Computed values

| Compound | Symmetry | Method | Result |
|---|---|---|---|
| monoclinic LaCuMnSe₃ | P2₁/m | r2SCAN | mean phonon frequency ⟨ω⟩ for La atoms 104 1/cm; mean phonon frequency ⟨ω⟩ for Cu atoms 119 1/cm; mean phonon frequency ⟨ω⟩ for Mn atoms 118 1/cm; mean phonon frequency ⟨ω⟩ for Se atoms 133 1/cm |
| Ba2NBr | R-3m | r2SCAN+rVV10 | mean phonon frequency ⟨ω⟩ for Ba atoms 89 1/cm; mean phonon frequency ⟨ω⟩ for N atoms 233 1/cm; mean phonon frequency ⟨ω⟩ for Br atoms 88 1/cm |
| AgScSnS4 | Imma | r2SCAN | mean phonon frequency ⟨ω⟩ for Ag atoms 79 1/cm; mean phonon frequency ⟨ω⟩ for Sc atoms 195 1/cm; mean phonon frequency ⟨ω⟩ for Sn atoms 128 1/cm; mean phonon frequency ⟨ω⟩ for S atoms 243 1/cm |
| trigonal SbTe | P3̄m1 | r2SCAN+rVV10 | mean phonon frequency ⟨ω⟩ for Sb atoms 92 1/cm; mean phonon frequency ⟨ω⟩ for Te atoms 89 1/cm |